Simulation summary

compound & symmetry & case & method & remark & result \\
\hline
GaAl3N3P & Cm & Si substituting for Al (site 3 of 6), 1 in 12 & PBEsol+D3 & doubtful: it includes the strain energy of another functional's geometry & substitutional energy 1.9 eV \\
SSe$_{5}$Sn$_{2}$Ta & P3m1, no. 156 & neutral S$_\text{Se}$ (site 2 of 5), 36-atom simulation cell & TASK & - & electronic density of states near the Fermi level (within about 0.4 eV) 0.225 states/eV per atom \\
MgBrAt & C2/m & sheet, 2 layers & r2SCAN+D3(BJ) & doubtful & hole eff. mass (directional harmonic avg.) 0.447 mₑ \\
GeH$_{3}$K & Pmn2$_{1}$, no. 31 & neutral Vac$_\text{Ge}$, 40-atom simulation cell & GGA-PBEsol & - & average outward relaxation of the first-neighbor shell around the defect -0.650 Å; largest displacement of a host atom 2.110 Å \\
AuPdSc$_{2}$ & P4/mmm, no. 123 & neutral Au$_\text{Sc}$, relative to the pure elements, supercell of 32 atoms & HSE & doubtful: it includes the strain energy of another functional's geometry & formation energy E$_{f}$ 0.6 eV \\
Bi$_{5}$Sb$_{7}$ & Cm, no. 8 & neutral Sb$_\text{Bi}$ (site 1 of 3), 36-atom simulation cell & GGA-PBEsol & - & average outward relaxation of the first-neighbor shell around the defect -0.047 Å; largest displacement of a host atom 0.073 Å \\
CuSe$_{8}$Ti$_{4}$ & I$\bar{4}$m2, no. 119 & neutral N$_\text{i}$, 26-atom simulation cell & r²SCAN & - & largest displacement of a host atom 0.865 Å \\
ordered AlSb$_{0.25}$P$_{0.75}$ & P$\bar{4}$3m, no. 215 & - & GGA-PBEsol & - & B$_{0}$ 76 GPa \\
AsGaIn$_{5}$P$_{5}$ & Cm, no. 8 & Te$_\text{P}$ (site 5 of 5), 1 out of 15 & r2SCAN+D3(BJ)-ATM & - & theoretical largest energy gap near the Fermi level 0.858 eV; theoretical energy separation between the highest filled and lowest empty states 0.000 eV \\
Br$_{3}$CsIn & P$\bar{1}$, no. 2 & - & MS1 & - & conduction-band effective mass 1.13 mₑ \\
CaLa$_{2}$P & R$\bar{3}$m, no. 166 & (11$\bar{2}$0) facet, thickness t = 6.0 Å & vdW-DF-C09 & - & electronic density of states near the Fermi level (within about 0.2 eV) 1.304 states/eV per atom \\
Ti4WAl2C3 & R3m & neutral Ti vacancy (site 1 of 4), 40-atom cell, from the pure elements & GGA-PBEsol & - & formation energy E$_{f}$ 6.8 eV \\
La3TlC & Pm-3m & neutral La vacancy, 35-atom cell & HSEsol & - & electronic density of states near the Fermi level (within about 0.4 eV) 0.565 states/eV per atom \\
InScZn & P6$_{3}$mc, no. 186 & neutral Zn$_\text{i}$, relative to the pure elements, supercell of 36 atoms & MACE-MPA-0 (machine-learned potential) & - & formation energy E$_{f}$ 1.1 eV \\
F$_{6}$NiPd & R$\bar{3}$, no. 148 & Pt$_\text{Ni}$, 1 out of 4 & HSE & - & theoretical largest energy gap near the Fermi level 2.073 eV; theoretical energy separation between the highest filled and lowest empty states 0.000 eV; net magnetic moment of the simulation cell (spin only) 4 Bohr magnetons; largest single-site spin moment (m$_{max}$) 1.846 Bohr magnetons \\
Ga$_{5}$LaNi$_{2}$ & Immm, no. 71 & - & GGA-PBEsol & - & electronic density of states near the Fermi level (within about 0.4 eV) 0.350 states/eV per atom; G$_{H}$ 54.55 GPa; Young's modulus E in the Hill approximation 138.9 GPa; highest phonon frequency at q = 0 for the cell used in the calculation 322.5 1/cm; Hill-averaged Poisson ratio 0.273; longitudinal sound velocity v$_{l}$ (polycrystalline) 4.791 km/s \\